DFT results

Formula; System; Method; Remark; Si 2p core-level shift relative to the same atom in the defect-free structure [eV]
SiO2 on Si(001) under 1.5% biaxial tension; "Si atom (bonded to 3 Si at 2.31 to 2.40 Å; 0.0 Å from the defect's centre; 0.7 Å into the Si from the interface) at a Si dangling bond (backed by three Si, a centre of the Pb family) (charge -1; 0.7 Å into the Si from the interface) in a stack"; r2SCAN ΔSCF on HSE06 geometries; "atoms' shifts narrowly missed their lab check; one small model of the interface; the frozen core made Si's shifts 12% too large in test molecules"; -1.56